{"compound": "GaAlAsSb", "space_group": "R3m", "method": "revPBE", "volume [A^3/atom]": 27.7}
{"compound": "CoPtNiSi6", "space_group": "P3m1", "method": "MACE-MPA-0 (machine-learned potential)", "volume [A^3/atom]": 14.2}
{"compound": "Hf2ZrGeO8", "space_group": "P2/m", "method": "SevenNet-0 (machine-learned potential)", "volume [A^3/atom]": 12.1}
{"compound": "BaSnZr2O6", "space_group": "Amm2", "method": "DFT (PBEsol)", "volume [A^3/atom]": 14.5}